Q: What does HISS give for an O vacancy near the interface of amorphous ZrO2 on amorphous SiO2 (5.4 Å into the amorphous SiO2 from interface 1, total charge 0, reaction: Si-Si + H2 → Si-H + H-Si) (remark: one path at one site in one model; may include a change elsewhere in the stack; not checked against measurements)?
A: The forward barrier height is 2.64 eV, the activation energy for the reverse reaction, Ea,r is 2.72 eV and the reaction energy (negative = exothermic) is -0.08 eV.

Task: estimate the DFT-LDA result for perovskite BaZrO3 with 2 Ca for Ba in 8 formula units (one quasi-random cell, stress-free, space group Pmm2, pseudocubic axes a ≤ b ≤ c) (remark: the same calculation in r2SCAN+rVV10 missed its lab check; the perovskite cell's tilts and polarity may come from its cation order; the cell is polar, so this may be a frozen ferroelectric's response).
Answer: soft-mode frequency along the a axis 59 cm-1, ω_soft (E ∥ b) 144 cm-1, soft-mode frequency along the c axis 83 cm-1, fractional soft-mode contribution to ε_ion along a 0.25, soft-mode fraction of the ionic dielectric constant along b 0.24 and fraction of the c-axis ionic permittivity due to the soft mode 0.19

Q: What does RPBE give for Rh_6 cluster on the clean Ta-terminated θ-TaN(0001) surface (lowest-lying isomer found, unreacted with the support) (remark: the same calculation in r2SCAN+rVV10 missed its lab check; a larger cell may hold a lower, longer shape)?
A: The Eb = [n E_adatom/slab − E_cluster/slab − (n − 1) E_slab]/n is -0.18 eV, the single-atom removal energy, referenced to an isolated adatom on the surface is -0.45 eV, the energy per atom relative to the bulk metal is -1.03 eV, the mean adsorption energy per atom relative to free atoms (positive = exothermic) is 6.02 eV, the fragmentation energy, N → 4 + 2 atoms, both fragments adsorbed is -0.35 eV and the fragmentation energy, N → 3 + 3 atoms, both fragments adsorbed is -0.43 eV.

Task: estimate the PBE0-D3(BJ)/SMD//B3LYP-D4 result for the aqueous cleavage of the Si-O bond of Si(OH)3-OSiH3 (a cluster model of SiO2) by water (helped by acetic acid) (extra explicit waters: 3, etchant: 1 M, mechanism: associative) (remark: this method missed its lab check; the change with temperature is unreliable).
Answer: base-10 logarithm of the per-bond Eyring rate in s⁻¹ at 80 °C and an etchant concentration of 1 mol L⁻¹ -0.1

Q: What does harmonic transition-state theory on RPBE//rev-vdW-DF2 give for the elementary step CHCHCHCCH* + * → CHCCH* + C2H2* on Si-terminated TaSi2(10-12)?
A: The log10 k_fwd (s⁻¹) at 200 °C is 1.2, the log10 k_fwd (s⁻¹) at 300 °C is 3.2 and the log10 k_fwd (s⁻¹) at 400 °C is 4.5.

Q: What does LAK on r2SCAN geometries give for a Ga atom (bonded to 3 O and 1 H; to 4 O without the defect; 1.73 Å from the defect) at an O vacancy holding one H (charge -1; as H on metal; the missing O was bonded to 1 In and 2 Ga; nearest metals Ga at 1.7 Å, Ga at 1.8 Å, In at 2.5 Å, Ga at 3.4 Å and Zn at 3.4 Å) in amorphous InGaZnO4 (cooled at 270 K/ps) (remark: such values missed their lab check; a learned potential made the glass; metals trap two of the electrons, and in HSE06 such forms are almost never as stable as charge +1; includes a lasting rearrangement of the glass)?
A: The ⁷¹Ga quadrupole coupling constant (C_Q) is 28.6 MHz.

Q: What does r2SCAN+rVV10 give for single Ru atom on freestanding 1H-WS2 monolayer with two adjacent S vacancies in the top S layer (transition state for permeation through the layer)?
A: The signed height from the midplane of the layer, positive above is 0.47 angstrom, the q_Bader(Ru) is -0.07 e, the Hirshfeld magnetic moment of Ru is 0.00 Bohr magnetons, the net magnetic moment (spin) is 0 Bohr magnetons, the minimum Ru–S distance is 2.33 angstrom and the minimum Ru–W distance is 2.38 angstrom.

Task: estimate the harmonic transition-state theory on RPBE//rev-vdW-DF2 result for the elementary step CH3CH2CH2C* + * → CH3CH2CHC* + H* on RuAl(100) with Al termination.
Answer: log10 k_fwd (s⁻¹) at 200 °C 6.9, log10 k_fwd (s⁻¹) at 300 °C 7.9, log10 k_fwd (s⁻¹) at 400 °C 8.7 and log₁₀(k_−1/s⁻¹), reverse step, per site with θ = 1 for each reacting adsorbate, T = 300 °C 7.3

Q: What does scalar-relativistic PBE0 give for the lithium–sulfur neutral-atom pair in isolation (state: lowest found, energy reference: free atoms) (remark: not checked against measurements)?
A: The pair potential V(r) at r = 0.6 Å is 92.21 eV, the pair potential V(r) at r = 0.7 Å is 55.96 eV, the pair potential V(r) at r = 0.8 Å is 36.19 eV, the pair potential V(r) at r = 0.9 Å is 24.64 eV, the pair potential V(r) at r = 1 Å is 17.01 eV and the pair potential V(r) at r = 1.1 Å is 11.32 eV.

Q: What does rev-vdW-DF2 give for the loss of one H atom from adsorbed CH3CH(CH3)OH to the Mo(110) surface, leaving CH3CH(CH2)OH* and H* (remark: not checked against measurements)?
A: The reaction energy relative to isolated adsorbed species, without coadsorbate interactions is -0.52 eV.

Task: estimate the HSE result for a Zr atom (bonded to 7 O at 2.02 to 2.28 Å; 3.0 Å from the defect's centre; 3.2 Å into the amorphous ZrO2 from the interface) at an O vacancy (charge +2; 1.7 Å into the amorphous ZrO2 from the interface) in a stack of a-ZrO2 on a-Al2O3 (remark: one small model of the interface; includes a wider rearrangement of the stack).
Answer: IAO partial charge on Zr in the ground state 1.64 e

Q: What does PBE0-D3(BJ)//ωB97X-D3(BJ) give for the gas-phase dissociative electron attachment e⁻ + WF5(OtBu) → WF5 + OtBu⁻ (remark: not checked against measurements)?
A: The thermochemical threshold at 0 K is 2.36 eV.

Q: What does HSE06 on r2SCAN+rVV10 geometries give for t-phase ZrO2 (P42/nmc) with 3.12% Ni (cation-site basis) and 1.56% compensating O vacancies (O-site basis) (zero external stress, random alloy modelled by one Zr31NiO63 SQS) (remark: the same calculation in r2SCAN+rVV10 missed its lab check)?
A: The ΔE relative to the polar Pca2_1 phase is 24.8 meV per formula unit.

Task: estimate the rev-vdW-DF2//r2SCAN+rVV10 result for the reaction C3H7Cl2Si* + H2O → C3H8Cl2OSi + H* at a full inhibitor layer of trichloro(propyl)silane (bound by Si(nPr)Cl3 + H* → SiC3H7Cl2* + HCl; 2.5 per nm²) on amorphous HfO2 with 6.7 OH per 100 Å² of surface (1.19 nm² periodic slab model) (remark: r2SCAN+rVV10 missed its lab check on layers' densities and losses; one patch of a glass that a learned potential made; other bonds change too).
Answer: energy of the adsorbed products relative to the separated reactants 0.49 eV, reaction energy between isolated reactants and isolated products 0.85 eV and by-product desorption energy 0.36 eV

Q: What does r2SCAN+rVV10//rev-vdW-DF2 give for the reaction Ir(acac)(CO)2* + H* → Ir(CO)2* + Hacac* on Ir(111) (Hacac: acetylacetone (enol), acac: acetylacetonate) (remark: the same calculation in rev-vdW-DF2 missed its lab check; the saddle is only one stage's, and another may be higher; DFT didn't follow the whole path; the saddle is mainly another motion than the bond's breaking)?
A: The energy barrier measured from the isolated adsorbed reactants is 1.77 eV.

Task: estimate the ωB97M-V//r2SCAN+rVV10 result for the reaction O-H* + Ru(EtCp)2 → O-Ru(EtCp)* + EtCpH (Ru(EtCp)2 = bis(ethylcyclopentadienyl)ruthenium) on model SiOCH: methylated a-SiO2, 2.8 Si-CH3 nm⁻², 1.4 OH nm⁻² (1.45 nm² periodic slab model) (remark: r2SCAN+rVV10 missed its lab check on barriers; a higher saddle may lie on the way; one patch of a glass that a learned potential made; the slab may have a lower form).
Answer: ETS − EIS, with the adsorbed state as initial state (IS) 2.35 eV and apparent barrier (transition state vs. separated reactants) 1.44 eV

Q: What does r²SCAN give for the 12 O atoms (those within 4 Å of the defect) at interstitial H (charge -1; as H on metal; nearest metals Zn at 1.6 Å, Zn at 1.8 Å, Ga at 2.8 Å, Ga at 2.9 Å and Ga at 3.1 Å) in amorphous Ga-Zn oxide (Ga:Zn = 1:2) (remark: not checked against measurements; a learned potential made the glass; usually not the lowest form at this charge; without the cell's charged background, about 0.2 eV higher per unit of positive charge)?
A: The initial-state ⟨EB(defect) − EB(no defect)⟩ for the O 1s level of the same atoms is -0.19 eV.

Task: estimate the one-shot HSE06 on r2SCAN+rVV10 orbitals and geometries result for a free-standing (101) film of 5 cation layers cut from tetragonal (P42/nmc) Hf0.5Zr0.5O2 (indexed on a 3.6 × 3.6 × 5.2 Å cell, Hf and Zr in alternate planes, with 1 × (O replaced by 2 Cl) on each face per 45 Å² cell) (remark: not checked against measurements).
Answer: surface energy σ (mean of both faces, relative to the crystal and free HCl and H2O at 0 K) 0.46 J/m^2, excess energy over the bulk monoclinic (P21/c) polymorph and free HCl and H2O molecules at 0 K 255.4 meV per cation, polymorph energy of the bulk from which the slab was cut, measured from the monoclinic (P21/c) bulk 125.9 meV per cation, substitution energy per O replaced with 2 Cl, relative to the clean slab, with HCl as reactant and H2O as by-product (negative if exothermic) -2.025 eV and IE shift vs. bare film (from bulk Ev, avg. of both faces) 1.09 eV

Task: estimate the a mean-field microkinetic model on r2SCAN+rVV10//rev-vdW-DF2 (worse than guessing on published processes) result for thermal ALD of Mo3Si on Si-terminated Mo3Si(110) from Mo((CH3)3CN)2(N(CH3)2)2, then SiHCl3, then H2 (doses: 10 Pa for 2 s then 100 Pa for 10 s then 100 Pa for 10 s, with 5 s purges) (remark: this model missed its lab check; growth from the precursor alone may be false; the model has no sink for the precursor's carbon, so any that stays limits growth; some by-products' volatility is assumed; saturation is unsure, as dense layers rebuild the surface; unlimited, CVD-like growth from an endless supply of gas, off the film's composition, with solid C favoured; the precursor alone deposits more if its residues can form a compound).
Answer: net Mo atom uptake per ALD cycle at 400 °C 4.2 atoms/nm² and net Si atom uptake per ALD cycle at 400 °C 8.4 atoms/nm²

Q: What does GGA-PBEsol give for rutile TiO2 with 1 Si for Ti in 8 formula units ((110) film at -2% biaxial strain, space group C2/m, the ideal rutile cell's axes a ≤ b) (remark: the same calculation in r2SCAN+rVV10 missed its lab check; for one orientation of the dopants; r2SCAN+rVV10 missed a lab check of how strain shifts anatase's soft mode; undoped rutile TiO2 comes out much too soft)?
A: The soft-mode frequency along the a axis is 80 cm-1, the ω_soft (E ∥ b) is 80 cm-1, the soft-mode frequency along the c axis is 241 cm-1, the fractional soft-mode contribution to ε_ion along a is 0.33, the soft-mode fraction of the ionic dielectric constant along b is 0.33 and the fraction of the c-axis ionic permittivity due to the soft mode is 0.22.

Q: What does rev-vdW-DF2 give for substitutional Sb at a top-layer Si site of the Si-terminated NbSi2(10-12) surface?
A: The Sb z-coordinate relative to the top atoms of the clean slab (positive towards vacuum) is 0.44 angstrom, the Δr(Sb) relative to the lattice site is 0.44 angstrom, the shortest Sb–Si distance is 2.80 angstrom, the shortest Sb–Nb distance is 2.86 angstrom, the q_Bader(Sb) is -0.31 e and the greatest distance moved by a host atom is 0.04 angstrom.

Q: What does RPBE ΔSCF on r2SCAN+rVV10 geometries give for an N atom (bonded to H and 2 C, and to Ti of the surface) of intact adsorbed HNMe2 on clean C54 TiSi2(001) surface (surface concentration Γ = 0.64 nm⁻²) (remark: its lab check passed, but had no case like this; the thin slab distorts; the surface is metastable, as it has a lower form)?
A: The N 1s core-level binding energy relative to EF (calibrated against one experimental peak) is 400.60 eV.

Q: What does B2GP-PLYP-D3(BJ)//ωB97X-D3(BJ) give for the gas-phase dissociative ionization e⁻ + PBr2 → PBr⁺ + Br + 2 e⁻ (remark: not checked against measurements)?
A: The thermochemical threshold at 0 K is 11.57 eV.

Q: What does ωB97M-V//ωB97X-D3(BJ) give for the gas-phase ion-pair formation e⁻ + InH2(NHtBu) → InH2⁻ + NHtBu⁺ (rearranged) + e⁻ (remark: not checked against measurements)?
A: The thermochemical threshold at 0 K is 6.59 eV.